crystal & space group & functional & nearest neighbours (Sc–S) [Å] & nearest neighbours (U–S) [Å] \\
\hline
S$_3$ScU & Cmcm & r²SCAN & 2.51 & 2.77 \\